Ge4S7Te in R3m by GGA-PBEsol => density of states within about 0.4 eV of the Fermi level 0.294 states/eV per atom, shear modulus (Hill average) 14.02 GPa, Young's modulus (Hill average) 38.43 GPa, elastic constant C11 69.71 GPa, elastic constant C12 33.24 GPa, elastic constant C13 35.87 GPa
C15 TiCo2 by PBEsol+SOC => density of states within about 0.4 eV of the Fermi level 1.424 states/eV per atom
Sc4Te7Se in P1 by GGA-PBEsol => density of states within about 0.4 eV of the Fermi level 0.230 states/eV per atom, highest zone-centre vibration of the computed cell 246.7 cm⁻¹, energy of mixing from ScSe2 and ScTe2 in the C2/m structure 18.92 meV/atom
intermetallic La2Lu4CuAg in I4mm by r²SCAN => density of states within about 0.4 eV of the Fermi level 1.260 states/eV per atom, highest zone-centre vibration of the computed cell 120.8 cm⁻¹, energy of mixing from LaLu2Cu and LaLu2Ag in the P4mm structure 10.93 meV/atom